Task: estimate the r²SCAN result for a neutral Ni-on-V antisite (site 1 of 2) in V3NiO8 (C2) (24-atom cell, from the pure elements) (remark: doubtful: it includes the strain energy of another functional's geometry).
Answer: formation energy E_f 4.71 eV

Q: What does optB88-vdW give for a neutral aluminum vacancy (VAl) (site 1 of 6) in Ir3RhAl6 (P3m1, trigonal) (30-atom supercell, elemental reference states) (remark: doubtful: it includes the strain energy of another functional's geometry)?
A: The formation energy E_f is 2.94 eV.

Task: estimate the r2SCAN+D3(BJ)-ATM result for a neutral O vacancy (site 3 of 3) in keatite (SiO2) (P43212) (36-atom cell, O-rich).
Answer: formation energy E_f 5.60 eV

Task: estimate the MACE-MPA-0 (machine-learned potential) result for a neutral bismuth vacancy (VBi) in SrCuBiS3 (Cmcm, orthorhombic) (36-atom supercell, elemental reference states).
Answer: formation energy E_f 1.99 eV

Task: estimate the r2SCAN+D4 result for the neutral arsenic self-interstitial (As_i) in Al8P7As (Pm, monoclinic) (32-atom supercell, elemental reference states).
Answer: formation energy E_f 4.41 eV

Q: What does SevenNet-0 (machine-learned potential) give for the neutral scandium self-interstitial (Sc_i) in ScNbPt2Sn2 (Pmn21, orthorhombic) (24-atom supercell, elemental reference states)?
A: The formation energy E_f is -1.09 eV.

Task: estimate the GGA-PBEsol result for a neutral iron vacancy (VFe) in FeMn2S4 (Cm, monoclinic) (28-atom supercell, elemental reference states) (remark: doubtful).
Answer: formation energy E_f 1.78 eV

Task: estimate the r²SCAN result for a neutral nickel vacancy (VNi) in Fe4Co2PtNi (P4/mmm, tetragonal) (32-atom supercell, elemental reference states) (remark: doubtful: it includes the strain energy of another functional's geometry).
Answer: formation energy E_f 1.81 eV

Task: estimate the N12 result for a neutral In vacancy in Zr2In (P63/mmc) (36-atom cell, Zr-rich) (remark: doubtful: it includes the strain energy of another functional's geometry).
Answer: formation energy E_f 2.13 eV

Q: What does vdW-DF-C09 give for a neutral molybdenum antisite on the silicon site (MoSi) in TiMoSi (Pnma, orthorhombic) (24-atom supercell, elemental reference states) (remark: doubtful: it includes the strain energy of another functional's geometry)?
A: The formation energy E_f is 3.88 eV.

Q: What does HSE give for a neutral Si-on-V antisite in V2MoSi (P42/mmc) (32-atom cell, from the pure elements) (remark: doubtful: it includes the strain energy of another functional's geometry)?
A: The formation energy E_f is 1.18 eV.

Q: What does GGA-PBEsol give for a neutral sulfur vacancy (VS) in antifluorite Li2S (Fm-3m, cubic) (48-atom supercell, S-rich conditions)?
A: The formation energy E_f is 4.67 eV.